{"formula": "iron monoantimonide (FeSb)", "sg": "Cmcm", "xc": "DFT (PBE)", "electronic density of states near the Fermi level (within about 0.4 eV) [states/eV per atom]": 0.825, "maximum spin magnetic moment on a single atom [μB]": 1.546}
{"formula": "YSc3AlN5", "sg": "Cm", "case": "+1% biaxial strain in the (010) plane", "xc": "PET-OMat-S+D3(BJ) (machine-learned potential)", "cell volume per atom [A^3/atom]": 11.6}
{"formula": "HfTiSiGeTe8", "case": "nanosheet", "xc": "HSE06 hybrid DFT", "remark": "doubtful", "ionization energy [eV]": 5.08}
{"formula": "silicon dioxide (SiO2)", "sg": "P4_12_12", "case": "at a pressure of 5 GPa", "xc": "rev-vdW-DF2", "remark": "doubtful: it includes the strain energy of another functional's geometry", "enthalpy relative to the P6222 phase [meV atom⁻¹]": -38.36}
{"formula": "Zn3Ge2", "sg": "P4/mbm", "case": "at a pressure of 8 GPa", "xc": "DFT (PBEsol)", "calculated band-gap energy [eV]": 0.00}
{"formula": "Be3CaO4", "sg": "I-42m", "xc": "DFT (PBE)", "min. optical phonon freq. at Γ (imag. as negative) [cm-1]": 240.7}
{"formula": "BaMnAsBi", "sg": "I-4m2", "case": "lattice fixed to that of BaMnSbBi", "xc": "DFT (PBE)", "magnetic moment [μB/atom]": 0.00}
{"formula": "ZrTi3O8", "sg": "C222", "case": "(010) in-plane biaxial strain of +1.5%", "xc": "LDA+U", "calculated band-gap energy [eV]": 2.44}